Computed values

[r²SCAN on HSE06 geometries] carbon (Fd-3m), Sn substitutional complexed with a Mg substitutional, charge -1, spin 1/2, about C1 symmetry, nucleus: C with 4 C at 1.47 to 1.57 Å, 2.38 Å from the atom with the most spin (remark: in a test radical the isotropic part was over 25% off the all-electron value): isotropic ¹³C hyperfine coupling a = 18.1 MHz, axial ¹³C hyperfine coupling b (A∥ = a + 2b) = 1.31 MHz
[PBEsol on HSE06 geometries] 3C-SiC (F-43m), vanadium (V, which isn't a vacancy) on Si's site, 3C polytype, charge -1, spin 1, about Td symmetry, nucleus: C with 4 Si at 1.88 to 1.90 Å, 3.61 Å from the atom with the most spin, mean of 12 alike (remark: not a gapped ground state in this method): isotropic ¹³C hyperfine coupling a = 2.18 MHz, axial ¹³C hyperfine coupling b (A∥ = a + 2b) = 0.27 MHz, net spin on the atom (in its Voronoi cell) = 0.002 electrons